With hybrid DFT (HSE06), we obtain for aluminum-site chromium (CrAl) in alpha-alumina (R-3c) (most stable geometry for each charge state) (remark: the supercell may bias an open shell's anisotropy; not checked against measurements) a shift of the defect formation energy on -1.5% hydrostatic volume change, q = +1, Fermi level pinned at the valence band maximum of 47 meV, a shift of the defect formation energy on +1.5% hydrostatic volume change, q = +1, Fermi level pinned at the valence band maximum of -44 meV, a strain-induced shift in formation energy under -2% in-plane biaxial strain on (001), q = +1, E_F = E_VBM of 152 meV, a strain-induced shift in formation energy under +2% in-plane biaxial strain on (001), q = +1, E_F = E_VBM of 64 meV, a strain-induced shift in formation energy for the lowest-energy defect orientation, uniaxial stress along [100], -1% strain, q = +1, E_F = E_VBM of 24 meV and a strain-induced shift in formation energy for the lowest-energy defect orientation, uniaxial stress along [100], +1% strain, q = +1, E_F = E_VBM of 4 meV. With r²SCAN+rVV10, we obtain for one CO2 molecule in P-doped amorphous SiO2 (PSG) with eight Si atoms for every P atom (simulation cell Si32P4O74) (lowest-energy site in one cell, centered 2.98 Å from the nearest atom of the pristine glass, shortest contact C–O 2.97 Å) (remark: not checked against measurements; the glass is a bond-switching model) a solution energy (relative to the free gas, negative if bound) of -0.54 eV and a solution-energy zero-point correction ΔE_ZPE of 0.02 eV. Calculations on a free-standing 0.57 nm thick (110) film of CuAl2 (I4/mcm) (5 atomic layers, both faces Al-terminated and cut 1.35 Å above the next Al layer, with 4.9 F atoms/nm² adsorbed in an ordered layer on the top face) with DFT (r2SCAN) (remark: this method missed its lab check on elements' work functions) yield an average work function of the top and bottom surfaces of 4.41 eV. With DFT-LDA, we obtain for h-BN-like Al0.67Sc0.33N with 16.7% La substitution on the cation sublattice, layers constrained to be planar (pinned to the wurtzite polymorph's (0001) surface mesh, biaxial in-plane strain of +2%, cation disorder from a single Al24Sc16La8N48 SQS) (remark: not checked against measurements) a lattice constant a of 3.459 angstrom and a cell parameter c of 4.607 angstrom. Calculations on an In atom (bonded to 7 O at 2.07 to 2.50 Å) in amorphous In-Ga-Zn oxide (In:Ga:Zn = 10:1:1) (defect-free, quenched sample 3) with DFT (r2SCAN) (remark: such values missed their lab check, which had only other elements; a learned potential made the glass) yield a nuclear quadrupole interaction constant C_Q(¹¹⁵In) of -235 MHz and a quadrupolar asymmetry parameter η_Q of 0.80. Calculations on gaseous B(allyl)Cl2 (name: (allyl)dichloroborane) with ωB97M-V//ωB97X-D3(BJ) yield a C-centred 2p character of the orbital holding the additional electron in the structurally relaxed anion of 79 %, a H-centred 1s character of the orbital holding the additional electron in the structurally relaxed anion of 8 %, a B-centred 2s character of the orbital holding the additional electron in the structurally relaxed anion of 4 %, a Cl-centred 3p character of the orbital holding the additional electron in the structurally relaxed anion of 4 % and an RMS radius of the excess-electron orbital in the relaxed anion of 1.7 angstrom. Calculations on the reaction [C5H6O2]H* + Ta(NMe2)5 → [C5H6O2]Ta(NMe2)4* + HNMe2 (Ta(NMe2)5 = pentakis(dimethylamido)tantalum) at a full inhibitor layer of acetylacetone (enol) (bound by Hacac → C5H7O2* + ½ H2; 2.5 per nm²), less one molecule per cell, on clean Ru(0001) (1.57 nm² supercell, gas pressure 10 Pa) with transition-state theory on optB88-vdW//r²SCAN+rVV10 (remark: not checked against measurements; with estimated vibrations) yield an Arrhenius activation energy referenced to the adsorbed state at 250 °C of 0.42 eV, a log10 of the first-order rate constant for reaction of the adsorbed species, in s⁻¹, at 250 °C of 5.0, a log10 of the back-reaction rate constant in s⁻¹ at 250 °C of 3.8, a −k_B d ln k_des/d(1/T) of the gaseous product at 250 °C of 0.95 eV, a log10 k_des (k_des in s⁻¹) for the gaseous product at 250 °C of 7.9 and a log10 of the probability of reaction per gas-surface collision at 250 °C of -3.5. Calculations on H2O adsorbed at the a-Si3N4 surface with 4.3 nm⁻² NH2 and 4.3 nm⁻² NH (not dissociated, surface concentration 0.86E14 cm-2) with RPBE-D3//r²SCAN+rVV10 (remark: not checked against measurements; one small patch, and a learned potential made the glass; the surface is metastable, as it has a lower form) yield an adsorption energy E_ads (negative = exothermic) of -0.70 eV. Calculations on a Ta adatom on Ni(111) with RPBE yield a shortest distance to an Ni atom at the transition state of the lowest-barrier hop of 2.24 angstrom, a vertical distance above the clean surface's outermost atom at the saddle of the minimum-barrier hop of 1.69 angstrom, a Bader partial charge at the lowest-barrier hop's transition state of 0.82 e and an absolute Hirshfeld spin moment of the adatom at the saddle point of the easiest hop of 0.27 Bohr magnetons. With HSE06 on r²SCAN geometries, we obtain for an O atom (bonded to 1 In, 2 Ga and 1 Zn; 3.07 Å from the defect) at interstitial H (charge -1; as a hydroxyl; nearest metals Ga at 2.4 Å, In at 2.6 Å, Zn at 2.7 Å, In at 2.7 Å and In at 2.9 Å) in amorphous In-Ga-Zn-O (In:Ga:Zn = 3:1:2) (remark: such values missed their lab check; a learned potential made the glass; metals trap two of the electrons, and in HSE06 such forms are almost never as stable as charge +1; includes a lasting rearrangement of the glass) an electric quadrupole coupling constant C_Q of the O-17 nucleus of 2.41 MHz. With hybrid DFT (HSE06), we obtain for hafnium-site cobalt (CoHf) in monoclinic hafnium oxide (charge -1, spin 2, about C1 symmetry, nucleus: O with 3 Hf at 2.10 to 2.19 Å and 1 Co at 2.31 Å, 2.31 Å from the atom with the most spin) a ¹⁷O principal hyperfine coupling constant (smallest in magnitude) of -5.12 MHz, a ¹⁷O A-tensor eigenvalue of intermediate magnitude of -5.33 MHz, a largest-magnitude principal value of the ¹⁷O hyperfine tensor of -12.6 MHz and a core-polarization contribution to the ¹⁷O isotropic hyperfine coupling constant of 1.52 MHz. Calculations on gaseous Ir(CO)(CNMe)⁺ (singlet, cation of: carbonyl(methyl isocyanide)iridium) with B2GP-PLYP-D3(BJ)//ωB97X-D3(BJ) (remark: a ground state's spin is unsure; the ion may have a lower form) yield an electronic energy of the triplet state with respect to the singlet state of 0.33 eV. With ωB97M(2)//PBE0-D3(BJ), we obtain for the gas-phase reaction Sc(hfac)3 + H2O → Sc(OH)(hfac)2 + Hhfac (hfac: hexafluoroacetylacetonato) (remark: not checked against measurements) a reaction enthalpy change, ΔH_rxn (298 K) of 101.8 kJ mol⁻¹. With ωB97M-V/C-PCM//B3LYP-D4 with no outer waters, we obtain for the addition of one electron and one H⁺ to [Ru(OH)2(H2O)4]⁺ to give [Ru(OH)(H2O)5]⁺ in aqueous solution (remark: the same calculation in ωB97M-V/SMD missed its lab check) an E°_red (vs. SHE) of 0.22 V. Calculations on indium at a substitutional site next to gallium at a substitutional site (InSi–GaSi) in diamond cubic silicon (most stable geometry for each charge state) with DD-r²SCAN yield an acceptor level (0/-) above E_v of 0.58 eV, a pressure derivative of the (0/-1) level position above the valence-band maximum of -6 meV/GPa and a rate of change with pressure of E_C − E_T for the (0/-1) level of -11 meV/GPa. With ωB97M-V//ωB97X-D3(BJ), we obtain for gaseous SCl2 (name: sulfur dichloride) a S-centred 3p character of the orbital holding the additional electron in the structurally relaxed anion of 76 %, a Cl-centred 3p character of the orbital holding the additional electron in the structurally relaxed anion of 23 % and an RMS radius of the excess-electron orbital in the relaxed anion of 1.7 angstrom.